Computed values

Q: What does r²SCAN give for La<sub>4</sub>RhAg<sub>2</sub>In (space group #166)?
A: The bulk modulus K is 60 GPa.

Q: What does r²SCAN+rVV10 give for Rb2AcSbTe4 (space group P2/m)?
A: The energy spacing of the two uppermost valence bands is 0.04 eV.

Q: What does r²SCAN+rVV10 give for Ag<sub>2</sub>PdAuBr<sub>6</sub> (space group #1)?
A: The conduction-band density-of-states effective mass is 7.1 m0, the effective density of states at the conduction band edge at 300 K is 4.7e+20 cm⁻³, the energy of the next same-spin conduction band above the lowest conduction band is 0.38 eV, the hole effective mass is 9.0 m0, the hole density-of-states effective mass is 8.1 m0 and the effective valence band density of states (300 K) is 5.7e+20 cm⁻³.

Q: What does r²SCAN give for Li<sub>4</sub>Cu<sub>3</sub>O<sub>6</sub> (space group #8)?
A: The calculated VBM–CBM gap is 0.00 eV.

Q: What does r²SCAN+U give for Ba4CuIr2O9 (space group P1)?
A: The energy above hull (E<sub>hull</sub>) is 0.0 meV atom⁻¹, the ρ<sub>calc</sub> is 7.72 g cm⁻³ and the formation energy per atom including spin-orbit coupling is -2.098 eV per atom.

Q: What does r²SCAN give for Sc<sub>13</sub>Ni<sub>6</sub>In (space group #166)?
A: The In 5p electron count per atom (filled states) is 3.1 and the In 5p-band center vs. E<sub>F</sub> (occupied states) is -1.91 eV.

Task: estimate the r²SCAN result for Ag<sub>2</sub>BrF<sub>2</sub> (space group #71).
Answer: Fermi-level density of states 0.49 per eV per atom

Task: estimate the r²SCAN result for Mg<sub>2</sub>CuAu<sub>4</sub>Sn (space group #166).
Answer: worst-axis ρ<sub>0λ</sub> 12.1 ×10⁻¹⁶ Ω m²